Crystal, Symmetry, System, Method, Result
orthorhombic Zr2SnO5, #62, -, r2SCAN+rVV10, atomic volume 13 Å³/atom
MnTiN2, Pna21, -, DFT-HSE06, theoretical band gap 2.5 eV
FeRh3O6, R3, -, DFT-r2SCAN, net magnetic moment μ 0.0 μB/atom
rhombohedral ordered Hf0.5Ti0.5Mn2, #160, -, DFT-r2SCAN, shear modulus G 89 GPa; modulus of elasticity 174 GPa
rhombohedral Mn2Co12P7, #148, -, DFT-r2SCAN, bulk elastic modulus 218 GPa
trigonal Ru2WO6, #150, -, r2SCAN+U, ΔEf -1.5 eV atom⁻¹
V12Cu3Ga4AlN4, R3, (21-31) surface, DFT-PBEsol, surface energy γ 2.8 J/m²
BaLaO2, C2/m, -, DFT-r2SCAN, maximum on-site magnetic moment 0.03 μB; Js 0.02 T; abs(P(EF)) 16 %
hexagonal NbCoB, #189, -, DFT-r2SCAN, bulk elastic modulus 264 GPa
tetragonal Ni2Pd3, #139, -, DFT-r2SCAN, net magnetic moment μ 0.6 μB/atom
BaSrHfFePN2H, Pmmn, -, DFT-r2SCAN, net magnetic moment μ 0.0 μB/atom
cubic Si5C2F12, #215, -, rev-vdW-DF2, atomic volume 16 Å³/atom
orthorhombic CaMnO(SeO3), #62, -, r2SCAN+U, net magnetic moment μ 0.0 μB/atom
monoclinic MoF6·H2O, #8, -, DFT-HSE06, theoretical minimum direct energy gap 4.93 eV
rhombohedral SiB2O5, #155, -, r2SCAN+rVV10, net magnetic moment μ 0.0 μB/atom
hexagonal Ti2MnSb3, #194, -, DFT-r2SCAN, net magnetic moment μ 0.7 μB/atom
Ni2MoSe5, C2/m, -, r2SCAN+rVV10, atomic volume 19 Å³/atom
cubic Pd3AgSe(110) surface, #205, -, DFT-r2SCAN, surface energy γ 1.0 J/m²
Hf2CO4, C2/m, no spin, r2SCAN+rVV10, ΔEf -3.1 eV atom⁻¹
orthorhombic Ag3RhHfO5, #36, -, DFT-r2SCAN, ΔEf -1.4 eV atom⁻¹
hexagonal Li2TlBi, #194, -, HSE06 with spin-orbit coupling, "energy gap Eg from HSE06 with spin-orbit interaction 0.00 eV; E_inv (HSE06, negative for inverted bands) -0.47 eV"
Si2CO6, C2/c, -, r2SCAN+rVV10, atomic volume 12 Å³/atom
monoclinic Ho2CrO2S4, #14, -, r2SCAN+rVV10, ΔEf -2.3 eV atom⁻¹
tetragonal HfFe4P2, #136, "double counting: fixed, bands: r2scan, kelvin: 600", "r2SCAN+DMFT at 600 K with a fixed double counting, paramagnetic", "DMFT bandgap Eg in the PM phase 0.0 eV; max. long-lived local moment mz (DMFT, PM phase) 0.70 μB; largest DMFT instantaneous local moment m_inst along the spin quantisation axis 1.86 μB"